At the r²SCAN level, tetragonal ordered SrHf0.75Zr0.25O3 [P4/m, no. 83] (remark: doubtful: it includes the strain energy of another functional's geometry) shows an enthalpy of formation of -3.72 eV/atom. According to RPBE, the neutral point defect V_O (site 2 of 5) in monoclinic Bi2Se3O10 [C2/c, no. 15] (30-atom host supercell, chemical potentials taken from the elemental phases) has an E_f of -0.29 eV. According to MACE-MPA-0 (machine-learned potential), a neutral Li vacancy (site 3 of 6) in Li11Mg [P-6m2] (48-atom cell, Li-rich) has an E_f of 0.59 eV. At the CHGNet 0.3.0 (machine-learned potential) level, the (100) surface of β-tin-type InSb [I-4m2] (11.6 Å film) shows a specific surface energy of 0.12 J m-2. According to PBEsol, Fe substituting for Cr in Sr3CrN3 [P63/m] (1 in 4) has a substitution energy E_sub of 1.15 eV. According to MACE-MPA-0 (machine-learned potential), trigonal Cd2Ni5Zn5 [P-3m1, no. 164] has an enthalpy of formation of -0.02 eV/atom. According to LDA, rhombohedral Si2CGe [R3m, no. 160] has a D(E) averaged from about 0.4 eV below to about 0.4 eV above EF of 0.179 states/eV per atom. According to AM05, orthorhombic ordered In0.25Al0.625Ga0.125As [Imm2, no. 44] (remark: doubtful: it includes the strain energy of another functional's geometry) has an enthalpy of formation of -0.33 eV/atom. According to PBEsol, the neutral point defect V_Al (site 1 of 3) in trigonal ordered Ga0.25Al0.75N [P3m1, no. 156] (biaxially strained by +3% in the (0001) plane, supercell of 32 atoms, pure-element chemical potentials) has an E_f of 8.86 eV. According to PBE, the (11-20) surface of InGaNAs [P3m1] (7.4 Å film) has an average nearest-neighbor distance of 2.171 Å, a height difference between the highest and lowest nuclei in the film of 6.944 Å and a shortest interatomic distance of 1.924 Å. At the PBEsol level, a (100) slab of orthorhombic palladium diselenide (12.6 Å thick film) shows a D(E) averaged from about 0.2 eV below to about 0.2 eV above EF of 0.484 states/eV per atom. According to LDA, tetragonal cobalt(II) selenide (CoSe) [P4/nmm, no. 129] (remark: doubtful: the average over energy may be far from the value at the Fermi level itself, and can even change the other way) has a D(E) averaged from about 0.2 eV below to about 0.2 eV above EF of 1.127 states/eV per atom. According to PBE+D3(BJ), the point defect Nb_Zr in trigonal ZrPtS4 [P3m1, no. 156] (1/4 substitution) has a lattice parameter a of 3.548 Å, a lattice parameter c of 10.95 Å, a mean dopant–neighbour distance over the 6 closest atoms of 2.483 Å and a change in cell volume per atom of -2.318 %. According to PBEsol+D3(BJ), the point defect Sb_Ge in trigonal GeSi3C3Sn [P3m1, no. 156] (1/4 substitution) (remark: doubtful: it includes the strain energy of another functional's geometry) has a substitution energy E_sub of 0.84 eV. At the PBEsol level, the (100) surface of Ag3Al [Pmmn] (4.6 Å film) (remark: doubtful) shows a work function Φ of 4.45 eV. At the PBE level, the (100) surface of CoNi2Si6 [I4/mmm] (7.6 Å film) shows an average nearest-neighbor distance of 2.322 Å, a height difference between the highest and lowest nuclei in the film of 5.858 Å and a shortest interatomic distance of 2.273 Å.